compound; symmetry; system; functional; remark; result; experiment
B1 SrSe; -; -3.6% biaxial strain in the (001) plane, other dimensions held; DSH; -; calculated minimum vertical band gap 4.111 eV; unstrained SrSe (NaCl structure, Fm-3m): smallest direct gap = 4.47 eV (2 K, at X)
YCu3P; I4mm; -; r2SCAN meta-GGA; without LO-TO splitting; top zone-centre optical mode 338 cm-1; -
ZrTiIr; Imma, no. 74; -; PET-OMAD-S (machine-learned potential); -; minimum optical phonon frequency ω_min at the Γ point (imaginary modes negative) 74.09 cm-1; -
HfCuSn; P-6m2, no. 187; -; WC; -; calculated E_gap 0.00 eV; -
BeAg2GeS4; I-4; -; PET-OMAD-S (machine-learned potential); -; bulk modulus B0 72 GPa; -
LiCaZnF₆; P312, no. 149; -; r2SCAN meta-GGA; -; enthalpy of formation -2.93 eV atom⁻¹; -
LiTlCl₂; Cmcm, no. 63; +3% biaxial strain in the (010) plane; r2SCAN meta-GGA; -; "strain energy per atom 3.653 meV atom⁻¹; mean in-plane stress σ∥ (positive = tensile) 0.737 GPa"; -
Co10SiGe; C2/m; -; r2SCAN meta-GGA; -; "average nearest-neighbor distance around Ge (CN = 12) 2.526 Å; average nearest-neighbor distance around Si (CN = 12) 2.509 Å"; -